Computed values

## amorphous 3:2:1 indium-gallium-zinc oxide, In atom (neighbours O at 2.08, 2.14, 2.22 and 2.33 Å; H at 1.76 Å; nearest metal Ga at 2.88 Å; 1.76 Å from the defect) at interstitial H (charge -1; as H on metal; nearest metals In at 1.8 Å, In at 2.2 Å, Ga at 3.0 Å, Zn at 3.6 Å and In at 3.7 Å)
LAK on r²SCAN geometries results
remark: such values missed their lab check, which had only other elements; a learned potential made the glass; usually not the lowest form at this charge; includes a lasting rearrangement of the glass
nuclear quadrupole interaction constant C_Q(¹¹⁵In): -224 MHz
EFG tensor asymmetry: 0.89

## amorphous In-Ga-O with In:Ga = 1:1, In atom (bonded to 5 O; 2.95 Å from the defect) at an O vacancy holding two H (charge +2; as one H on metal and a hydroxyl; the missing O was bonded to 2 In and 1 Ga; nearest metals Ga at 1.8 Å, In at 2.3 Å, In at 2.9 Å, In at 3.7 Å and Ga at 3.7 Å)
HSE06 on r²SCAN geometries results
remark: such values missed their lab check, which had only other elements; a learned potential made the glass
nuclear quadrupole interaction constant C_Q(¹¹⁵In): 403 MHz

## amorphous In2O3 (a-In2O3), In atom (bonded to 5 O; 2.22 Å from the defect) at an O vacancy (charge +2; the missing O was bonded to 3 In; nearest metals In at 2.2 Å, In at 2.3 Å, In at 2.4 Å, In at 3.1 Å and In at 3.2 Å)
DFT-r2SCAN results
remark: such values missed their lab check, which had only other elements; a learned potential made the glass
nuclear quadrupole interaction constant C_Q(¹¹⁵In): -182 MHz
EFG tensor asymmetry: 0.74

## amorphous In-Ga-O with In:Ga = 1:2, In atom (bonded to 5 O at 2.04 to 2.25 Å), defect-free, quenched sample 6
r²SCAN with semicore states results
remark: such values missed their lab check, which had only other elements; a learned potential made the glass
nuclear quadrupole interaction constant C_Q(¹¹⁵In): -250 MHz